Computed values

Compound, Space group, Theory, R(450 nm) [%], R(550 nm) [%], R(633 nm) [%], R(650 nm) [%]
Ta2Ni9Ga, P4/mmm, DFT-r2SCAN, 61, 61, 59, 59
tetragonal CoFe₂, "I4/mmm, tetragonal", DFT-r2SCAN, 50, 51, 53, 54